Simulation summary

According to HISS, V_O near the a-ZrO<sub>2</sub>/a-SiO<sub>2</sub> interface (at a depth of 0.3 Å in amorphous SiO<sub>2</sub> from interface 2, with 1 Si and 2 Zr nearest neighbors) (remark: one site in one model; includes a wider rearrangement of the stack; the same calculation in HSE06 missed its lab check) has a (+2/0) charge transition level above the VBM of amorphous ZrO<sub>2</sub> of 4.83 eV.

According to HSE, O_i near the a-ZrO<sub>2</sub>/a-Al<sub>2</sub>O<sub>3</sub> interface (4.3 Å deep in a-ZrO<sub>2</sub> from interface 1, 1 O + 2 Zr bonded in charge state +2, 3 Zr bonded in charge state -2) (remark: one site in one model; its depth differs with its charge; this method missed its lab check) has a (0/-2) charge transition level above the VBM of amorphous ZrO<sub>2</sub> of 2.08 eV, a conduction band minimum of amorphous ZrO<sub>2</sub> minus the (0/-2) charge transition level of 2.98 eV, a (0/-2) charge transition level above the VBM of amorphous Al<sub>2</sub>O<sub>3</sub> of 2.11 eV and a conduction band minimum of amorphous Al<sub>2</sub>O<sub>3</sub> minus the (0/-2) charge transition level of 3.33 eV.